Simulation summary

(010)-oriented 180° domain boundary in polar orthorhombic Hf0.821Ce0.179O2, space group Pca2_1, Pbca-type wall with reversal of the tetragonal pattern, polar layer facing polar layer, one random supercell of 168 sites by HSE06 on r2SCAN+rVV10 geometries (remark: not checked against measurements) → wall energy -9 mJ/m²
(010)-oriented 180° domain boundary in polar orthorhombic HfO2, space group Pca2_1, locally Pbca wall with reversed tetragonal pattern and polar layers in register, biaxial strain +2% across the polar axis by LDA on r2SCAN+rVV10 geometries (remark: not checked against measurements) → wall energy -4.2 mJ/m²
(010)-oriented 180° domain boundary in polar orthorhombic Hf0.857Y0.071Nb0.071O2, space group Pca2_1, Pbca-type wall with reversal of the tetragonal pattern, polar layer facing polar layer, one random supercell of 168 sites by HSE06 on r2SCAN+rVV10 geometries (remark: not checked against measurements) → wall energy -25 mJ/m², mean barrier for the wall to move one step, held flat (with oxygen crossing the cation plane) 301 mJ/m²
(010)-oriented 180° domain boundary in polar orthorhombic ZrO2, space group Pca2_1, wall locally of Pbca type (tetragonal component reversed, polar layers in register), lattice strain 0% along a and -3% along b, transverse to the polar axis by HSE06 on r2SCAN+rVV10 geometries (remark: not checked against measurements) → wall energy -44 mJ/m²